First-principles data

Sc2In3GaN6 [C2/m], neutral In vacancy (site 2 of 2), 36-atom cell; r2SCAN; net spin moment of the cell 3 μB; largest spin moment on one atom 0.310 μB
cubic tungstic oxide, Au incorporated on the W sublattice (Au<sub>W</sub>), 1 out of 8; r2SCAN+rVV10 (remark: doubtful); net spin moment of the cell 0.333 μB; largest spin moment on one atom 0.032 μB
La<sub>2</sub>NiPtO<sub>6</sub> (lanthanum nickel platinum oxide) [C2/m], Cu incorporated on the Ni sublattice (Cu<sub>Ni</sub>), 1 out of 4; SOGGA (remark: not the ground state); net spin moment of the cell 6.999 μB; largest spin moment on one atom 1.445 μB
wurtzite boron phosphide, Ni incorporated on the B sublattice (Ni<sub>B</sub>), 1 out of 36; r2SCAN+rVV10 (remark: doubtful: the moment doesn't fit the electron count, so bands are partly filled on this k-mesh); net spin moment of the cell 1.113 μB; largest spin moment on one atom 0.498 μB
SnSi<sub>11</sub> (tin silicide) [P31m], neutral missing Si atom (v<sub>Si</sub>) (site 5 of 5), calculated in a cell of 36 atoms; AM05 (remark: doubtful); net spin moment of the cell 0.250 μB; largest spin moment on one atom 0.041 μB
Hf<sub>3</sub>Sn<sub>2</sub>S<sub>5</sub>Se<sub>5</sub> [P3m1], neutral missing Se atom (v<sub>Se</sub>) (site 3 of 5), calculated in a cell of 45 atoms; r2SCAN (remark: doubtful: the moment doesn't fit the electron count, so bands are partly filled on this k-mesh); net spin moment of the cell 1.823 μB; largest spin moment on one atom 0.266 μB
MgZrTiO<sub>5</sub> (magnesium zirconium titanium oxide) [Cmc2<sub>1</sub>], N incorporated on the O sublattice (N<sub>O</sub>) (site 5 of 5), x_N = 10%; PBEsol; net spin moment of the cell 1 μB; largest spin moment on one atom 0.607 μB
cadmium tin phosphide chalcopyrite, Mo incorporated on the Sn sublattice (Mo<sub>Sn</sub>), 1 out of 8; r2SCAN+D3(BJ)-ATM; net spin moment of the cell 2 μB; largest spin moment on one atom 1.210 μB